Simulation summary

cobalt aluminide [Pm3̄m], uniaxial strain ε_zz, z ⊥ (100), ε_xx = ε_yy = ε_xy = 0
functional: DFT-r2SCAN
remark: run without spin, though a magnetic state lies lower at the highest stress; past the first instability in r2SCAN
dilatation at 48% applied strain in tension: 48.0 %
dilatation at 51% applied strain in tension: 51.0 %
dilatation at 54% applied strain in tension: 54.0 %
dilatation at 57% applied strain in tension: 57.0 %
dilatation at 60% applied strain in tension: 60.0 %
dilatation at 63% applied strain in tension: 63.0 %

NiAl [Pm-3m], under a constant hydrostatic tension of 2 GPa, in shear on (110) along [001], other stresses relaxed, stress and strain counted from the hydrostatic state
functional: DFT-r2SCAN
remark: past the first instability in r2SCAN
volume strain ε_V under 21% applied shear strain: 3.3 %
volume strain ε_V under 24.5% applied shear strain: 4.2 %
volume strain ε_V under 28% applied shear strain: 5.2 %
volume strain ε_V under 31.5% applied shear strain: 6.2 %